Task: estimate the r²SCAN result for NbRhTaV in P4mm.
Answer: CIE L* 83, a* coordinate in CIELAB color space -2, CIELAB b* (+ yellow, − blue) 8 and CIE 1976 a,b chroma 8

Task: estimate the r²SCAN result for IrY3Zn3 in C2/m.
Answer: CIE L* 78, a* coordinate in CIELAB color space 0.00, CIELAB b* (+ yellow, − blue) 6 and CIE 1976 a,b chroma 6

Task: estimate the r²SCAN result for GaGe3Sr4 in Pmm2.
Answer: CIE L* 71, a* coordinate in CIELAB color space -4, CIELAB b* (+ yellow, − blue) -3 and CIE 1976 a,b chroma 5

Q: What does r²SCAN give for AuCa4Sn3 in P4/mmm?
A: The CIE L* is 83, the a* coordinate in CIELAB color space is 0.00, the CIELAB b* (+ yellow, − blue) is 20 and the CIE 1976 a,b chroma is 20.

Task: estimate the r²SCAN result for SrIrGe in P213.
Answer: CIE L* 76, a* coordinate in CIELAB color space 0.00, CIELAB b* (+ yellow, − blue) 1 and CIE 1976 a,b chroma 1

Task: estimate the r²SCAN result for GeRu4Ti3 in Pmmm.
Answer: CIE L* 81, a* coordinate in CIELAB color space 1, CIELAB b* (+ yellow, − blue) -1 and CIE 1976 a,b chroma 1

Task: estimate the r²SCAN result for Au2Nb2Rh in Immm.
Answer: CIE L* 79, a* coordinate in CIELAB color space 0.00, CIELAB b* (+ yellow, − blue) 0.00 and CIE 1976 a,b chroma 0.00

Task: estimate the r²SCAN result for Au4InMgZn2 in R-3m.
Answer: CIE L* 92, a* coordinate in CIELAB color space -2, CIELAB b* (+ yellow, − blue) -1 and CIE 1976 a,b chroma 2

Task: estimate the r²SCAN result for Pt2SrZr2 in I4/mmm.
Answer: CIE L* 72, a* coordinate in CIELAB color space -4, CIELAB b* (+ yellow, − blue) 0.00 and CIE 1976 a,b chroma 4

Q: What does r²SCAN give for ScZrCu2 in P4/mmm?
A: The CIE L* is 73, the a* coordinate in CIELAB color space is 0.00, the CIELAB b* (+ yellow, − blue) is 12 and the CIE 1976 a,b chroma is 12.

Task: estimate the r²SCAN result for Au3In4Sr in P4/mmm.
Answer: CIE L* 84, a* coordinate in CIELAB color space -2, CIELAB b* (+ yellow, − blue) 2 and CIE 1976 a,b chroma 3

Task: estimate the r²SCAN result for ScNi4Bi in F-43m.
Answer: CIE L* 84, a* coordinate in CIELAB color space 0.00, CIELAB b* (+ yellow, − blue) 1 and CIE 1976 a,b chroma 1

Q: What does r²SCAN give for Ba2CuGa in P2_1/m?
A: The CIE L* is 77, the a* coordinate in CIELAB color space is -1, the CIELAB b* (+ yellow, − blue) is 5 and the CIE 1976 a,b chroma is 5.

Task: estimate the r²SCAN+rVV10 result for LaPdSb in P6_3/mmc.
Answer: CIE L* 72, a* coordinate in CIELAB color space 7, CIELAB b* (+ yellow, − blue) 5 and CIE 1976 a,b chroma 8

Task: estimate the r²SCAN result for CoTiV in Amm2.
Answer: CIE L* 82, a* coordinate in CIELAB color space 0.00, CIELAB b* (+ yellow, − blue) 2 and CIE 1976 a,b chroma 2

Task: estimate the r²SCAN+rVV10 result for Sr2GaSnN in P21/m.
Answer: CIE L* 68, a* coordinate in CIELAB color space -3, CIELAB b* (+ yellow, − blue) -4 and CIE 1976 a,b chroma 5

Q: What does r²SCAN give for YFeSb2 in P4/nmm?
A: The CIE L* is 74, the a* coordinate in CIELAB color space is 1, the CIELAB b* (+ yellow, − blue) is 5 and the CIE 1976 a,b chroma is 5.

Task: estimate the r²SCAN+rVV10 result for BaCMn in P4/nmm.
Answer: CIE L* 69, a* coordinate in CIELAB color space 2, CIELAB b* (+ yellow, − blue) 14 and CIE 1976 a,b chroma 14

Task: estimate the r²SCAN result for AuCu2Ga in Pmmn.
Answer: CIE L* 82, a* coordinate in CIELAB color space 8, CIELAB b* (+ yellow, − blue) 8 and CIE 1976 a,b chroma 11

Q: What does r²SCAN+rVV10 give for AsBaNb in P4/nmm?
A: The CIE L* is 67, the a* coordinate in CIELAB color space is -1, the CIELAB b* (+ yellow, − blue) is -6 and the CIE 1976 a,b chroma is 6.

Q: What does r²SCAN give for Ag3Al4AuY2 in P-4m2?
A: The CIE L* is 72, the a* coordinate in CIELAB color space is 10, the CIELAB b* (+ yellow, − blue) is 0.00 and the CIE 1976 a,b chroma is 10.

Task: estimate the r²SCAN result for GeLa2Si2 in C2/m.
Answer: CIE L* 76, a* coordinate in CIELAB color space 1, CIELAB b* (+ yellow, − blue) 5 and CIE 1976 a,b chroma 5

Q: What does r²SCAN give for Ag2Al in Cm?
A: The CIE L* is 86, the a* coordinate in CIELAB color space is -2, the CIELAB b* (+ yellow, − blue) is 2 and the CIE 1976 a,b chroma is 3.

Task: estimate the r²SCAN result for AsRhY in Pnma.
Answer: CIE L* 72, a* coordinate in CIELAB color space -2, CIELAB b* (+ yellow, − blue) 1 and CIE 1976 a,b chroma 2